Formula & Symmetry & System & Functional & Remark & Result \\
\hline
Ru at the Σ11 (113)[1-10] symmetric tilt grain boundary in fcc Ir & - & substituting for Ir 1.3 Å from the boundary plane, one solute atom per 0.86 nm² & r2SCAN & this method missed its lab check & energy change on moving the solute from a substitutional site in bulk Ir to the segregation site 0.04 eV \\
D022-TiGa3 & I4/mmm & - & RPBE & not checked against measurements & dimensionless electron–phonon coupling λ_el-ph 0.231; transport e-ph coupling strength in the a direction, λ_tr,a 0.257; transport electron-phonon coupling constant λ_tr along c 0.228; Allen-Dynes logarithmic average phonon frequency 17.4 meV \\
gas-phase dissociative electron attachment e⁻ + AcOtBu → (CH3)3COC(O)CH2⁻ + H & - & parent molecule: tert-butyl acetate & PBE0-D3(BJ)//ωB97X-D3(BJ) & not checked against measurements & thermochemical onset at 0 K 2.48 eV \\
amorphous InGaZnO_x (In/Ga/Zn molar ratio 10/1/1) & - & In atom (neighbours O at 2.02, 2.06, 2.07 and 2.08 Å; nearest metal In at 3.14 Å; 3.05 Å from the defect) at an O vacancy holding one H (charge 0; as H on metal; the missing O was bonded to 3 In; nearest metals In at 2.1 Å, In at 2.1 Å, In at 3.1 Å, In at 3.7 Å and Ga at 3.7 Å) & r2SCAN & a learned potential made the glass; it may ionize in a larger cell; this form is never the stable one in HSE06 & s-orbital spin population in the atom's PAW sphere 0.012 electrons; p-orbital spin population in the atom's PAW sphere 0.007 electrons; net spin of d character in the atom's projector augmented-wave sphere 0.001 electrons \\
reaction SiHFI(g) + e⁻ → SiHF⁻(g) + I(g) & - & - & PBE0-D3(BJ)//ωB97X-D3(BJ) & not checked against measurements & thermochemical onset at 0 K 1.27 eV \\
amorphous SiO2 & - & reaction Si-O + H2O → Si-OH + H-O of one molecule with one Si-O bond, at one 1.62 Å bond picked as typical, with the attacked Si bonded to 4 O, and the leaving O to 2 Si at an angle of 128° to the bond, at the transition state & r²SCAN+rVV10 & a learned potential made the glass & attacked-Si Bader charge 3.26 e; Bader charge q(O) of the leaving atom -1.54 e; Bader charge on the O atom of the molecule -1.39 e; q_Bader(transferred H) 0.65 e \\
Ni1 Si1 & Pnma & Hf_Si & r2SCAN & - & point-defect relaxation volume from a 192-site supercell calculation 8.9 Å3; distance from the point-defect atom to the closest nickel atom 2.43 Å; Hf defect-atom offset from the site center, Δr 0.32 Å; Q_Bader(Hf), defect atom 1.67 e \\
Te1 Zn1 & F-43m & substitutional Ag solute on the Zn site at a coherent (111) twin boundary, ortho-twin, in the -1 charge state & r2SCAN & not checked against measurements & dopant segregation energy at the site closest to the fault plane, taken from the side of the polar fault with the lower dopant energy, negative values meaning segregation is favored -0.002 eV \\
Si1 Ti1 & Pnma & Si_i & PBEsol + transition-state theory with r²SCAN vibrations & the same calculation in r2SCAN missed its lab check on diffusion in compounds & log10 D_d ∥ c (defect diffusivity in cm²/s, T = 300 °C) -15.5 \\
wurtzite AlN with 33.3% Gd on the cation sublattice & - & fully relaxed, one Al32Gd16N48 SQS, uniform switching through the layered hexagonal (P6_3/mmc) structure & r²SCAN+rVV10 & not checked against measurements & ferroelectric switching energy barrier 250.1 meV per formula unit; total energy change on polarization reversal with the dopant configuration frozen 2.4 meV per formula unit \\
transition state of the gas-phase oxidative addition IrCp(CO) + CH4 → IrH(CH3)Cp(CO) & - & reaction path with spin multiplicity 3 & ωB97X-D3(BJ) & - & imaginary frequency ν‡ (absolute value) 912 cm-1; Σq_Hirshfeld (atoms of reactant 1) 0.00 e; net unpaired spin population on the atoms from the first reactant 1.79 \\
wurtzite Al0.75Sc0.25N with Mg on 2.08% of the cation sites and O on 2.08% of the anion sites & - & stress-free, one quasi-random Al35Sc12MgN47O cell & r²SCAN+rVV10 & this method missed its lab check & thickness coupling coefficient kt² 17.1 % \\
NbOsTe4 & Pmn21 & r2SCAN structure, axes a < b < c & HSE06 & without dispersion, so weakly bound layers or chains may lie too far apart & average Fermi velocity 3.47 ×10⁵ m/s \\
reaction Al(iPr-amd)(C2H5)2* → Al(C2H5)2* + iPr-amd* on Al-terminated θ-CuAl2(001) & - & iPr-amd: N,N'-diisopropylacetamidinate & harmonic transition-state theory on RPBE//rev-vdW-DF2 & the saddle has no imaginary mode on a rigid slab; DFT didn't follow the whole path & 300 °C reverse rate constant per site at unit coverages, log10(k/s⁻¹) -6.4; reactive sticking coefficient at 300 °C (log10) -30.4 \\
gas-phase reaction MoOF4 + Si(OH)(OSiH3)3 → MoO(OSi(OSiH3)3)F3 + HF & - & second reactant: a molecular model of a lone silanol; surface modeled: silica & ωB97X-D3(BJ) & - & entropy of activation at 298 K with respect to the free reactants (singlet channel, 1 bar standard state) -204.7 J/(mol K); zero-point energy of the singlet transition state relative to the separated reactants -3.3 kJ/mol \\
wurtzite Al0.75Sc0.25N(0001) film sandwiched between C-terminated TaC(111) electrodes under short-circuit conditions & - & thickness 8 cation layers, zigzag-chain ordering of the minority cation, B1-TaC strained to the film's in-plane lattice, single domain, abrupt interfaces, P pointing from the first layer to the last & r²SCAN+rVV10 & not checked against measurements & out-of-plane component of the cation–anion relative polar displacement for cation layer 7 0.56 Å; out-of-plane component of the cation–anion relative polar displacement for cation layer 8 0.57 Å \\
the aqueous cleavage of the Si-O bond of Si(CH3)3-OSi(OH)3 (a cluster model of a silylated oxide or low-k film) by H2PO4⁻ & - & 3 further explicit waters, etchant at 1 mol/L, direct path with no adduct & ωB97M-V/C-PCM//B3LYP-D4 & this method missed its lab check & G(reactant complex) − G(separated reactants) at 25 °C 2.9 kJ/mol; Gibbs energy of the transition state relative to the separated reactants (Si-O forms and Si-O breaks, 25 °C) 118.2 kJ/mol; Gibbs energy ΔG of the post-reactive complex relative to the reactants at infinite separation (25 °C) 13.5 kJ/mol \\
an isolated pair of neutral Hf and Os atoms & - & lowest electronic state found, spin-unrestricted & scalar-relativistic PBE0 & unlike r2SCAN's & net number of unpaired electrons at 0.8 Å 0.00 \\
amorphous InGaZnO4 of low density (5.24 g/cm³) & - & O atom (bonded to 2 In and 1 Zn; 3.00 Å from the defect) at interstitial H (charge -1; as H on metal; nearest metals Ga at 1.6 Å, Zn at 1.8 Å, Ga at 3.0 Å, Zn at 3.2 Å and Ga at 3.3 Å) & HSE06 on r²SCAN geometries & such values missed their lab check; a learned potential made the glass; usually not the lowest form at this charge & ¹⁷O quadrupole coupling C_Q (eQV_zz/h) 6.07 MHz \\
AlN(0001), with NH2 on three in four of the top Al atoms and NH3 on the rest & - & reaction Ru(chd)(CO)3 → Ru(chd)(CO)2* + CO (Ru(chd)(CO)3 = tricarbonyl(1,3-cyclohexadiene)ruthenium), 1.00 nm² cell & HSE06-D3(BJ)//r²SCAN+rVV10 & not checked against measurements; the polar slab has an unscreened field & E(adsorbed products) − E(separated reactants) 1.30 eV; energy of the separated products relative to the separated reactants 1.50 eV; product desorption energy 0.20 eV \\
polar orthorhombic (Pca21) HfO2 & - & (011) film at +2% biaxial strain, uniform polarization reversal with oxygen crossing the cation planes, through Pbcm & HSE06 on r²SCAN+rVV10 geometries & not checked against measurements & ferroelectric switching energy barrier 199.9 meV per formula unit \\
an isolated pair of neutral In and Ba atoms & - & lowest electronic state found, relative to the separate atoms & scalar-relativistic r²SCAN & not checked against measurements & interatomic potential at 0.8 Å 755.0 eV; interatomic potential at 0.9 Å 478.0 eV; interatomic potential at 1 Å 304.2 eV; interatomic potential at 1.1 Å 197.8 eV; interatomic potential at 1.2 Å 132.2 eV; interatomic potential at 1.3 Å 90.55 eV \\
amorphous In-Ga-Zn oxide (In:Ga:Zn = 4:1:1) & - & metal with the most spin at an O vacancy holding one H (charge 0; with one electron trapped on metals) & LAK on r²SCAN geometries & not checked against measurements; a learned potential made the glass; the isotropic part lacks core polarization; such forms are almost never the stable ones; some sites may ionize in a larger cell; some sites aren't minima in HSE06 & isotropic ¹¹⁵In hyperfine coupling (mean over 4 sites where that is In) 2927 MHz; ¹¹⁵In isotropic hyperfine parameter a_iso (lower end of the range over 4 sites where that metal is In) 1493 MHz; ¹¹⁵In isotropic hyperfine constant A_iso (highest of the 4 sites at which that atom is In) 4881 MHz; scatter (1σ) of the isotropic ¹¹⁵In hyperfine coupling (over 4 sites where that is In) 1597 MHz \\
C/TiC(100) (single adatom, bare surface) & - & - & r²SCAN+rVV10 & not checked against measurements & adsorption energy relative to the free atom (negative = bound) -6.719 eV \\